DFT results

| Formula | Symmetry | System | Theory | Remark | Result | experiment |
|---|---|---|---|---|---|---|
| Sn<sub>3</sub>ZrS<sub>7</sub>Te | P3m1, #156 | uniaxial strain ∥ [1-100]: -1.6% | HSE06 | - | calculated VBM–CBM gap 0.0 eV | - |
| Mo<sub>2</sub>WS<sub>2</sub>Te<sub>4</sub> | P3m1, #156 | - | rev-vdW-DF2 | - | ΔE<sub>f</sub> -0.4 eV/atom | - |
| ZrPb<sub>5</sub>BaO<sub>8</sub> | Immm, #71 | - | MACE-MPA-0 (machine-learned potential) | - | cell volume per atom 19 Å³/atom | - |
| W<sub>3</sub>Se<sub>2</sub>Te<sub>4</sub> | P3m1, #156 | uniaxial strain ∥ [1-100]: +1.6% | SCAN | - | calculated VBM–CBM gap 0.3 eV | - |
| GaAu | P2<sub>1</sub>/m, #11 | at the lattice parameters of AuAl | r2SCAN | - | bulk elastic modulus 122 GPa | - |
| TaLi<sub>7</sub>O<sub>6</sub> | R3, #146 | +1% biaxial strain parallel to (10-10) | PBEsol | doubtful | average electron effective mass 2.40 m_0 | - |
| Zr<sub>4</sub>S<sub>2</sub>Se<sub>5</sub>Te | P3m1, #156 | -1% biaxial strain parallel to (0001) | rev-vdW-DF2 | - | DOS near E<sub>F</sub> (about ±0.4 eV) 0.217 states/eV per atom; strain energy per atom 2.103 meV atom⁻¹; mean in-plane stress σ<sub>∥</sub> (positive = tensile) -1.335 GPa | - |
| Ga<sub>2</sub>ZnCo<sub>9</sub> | P4/mmm, #123 | - | PBEsol | - | DOS near E<sub>F</sub> (about ±0.4 eV) 1.444 states/eV per atom; spin polarisation in the vicinity of the Fermi level -73.39 %; highest spin moment of any atom 1.548 μB | - |
| BiSnInPd<sub>3</sub> | R3, #146 | - | LDA | doubtful: it includes the strain energy of another functional's geometry | ΔE<sub>f</sub> -0.3 eV/atom | - |
| beta-gallium sesquiselenide | - | +1% [010] uniaxial strain, lateral dimensions fixed | r2SCAN | - | calculated lowest direct bandgap 1.595 eV | unstrained Ga2Se3 (β, Cc): band gap = 1.98 eV (300 K, electrical) |
| manganous sulfide | Fm-3m, #225 | - | PBEsol | not the ground state | net magnetic moment μ 2.1 Bohr magnetons per atom | - |
| CoVTa<sub>5</sub>Sb | Pmm2, #25 | - | PBEsol | - | minimum optical phonon frequency ω<sub>min</sub> at the Γ point (imaginary modes negative) 61.19 cm-1 | - |